Calculated properties

optB88-vdW on rev-vdW-DF2 geometries run on clean rutile SnO₂(110), ordered monolayer of the phosphonic acid C7H9O3P (R-PO(OH)2 → RPO3H* + H*, R = benzyl, H* on a surface anion), packing density 4.66 molecules/nm², 2 per supercell (remark: this kind of calculation missed its lab check; sensitive to the slab's thickness; such changes were mostly too negative; not every molecule is bonded to the surface; a proton has passed between the heads, so the equation gives their average form; may be far off, as the layer closes the slab's gap) finished: WF shift vs. uncoated substrate (flat-band vacuum-level step) = -1.29 eV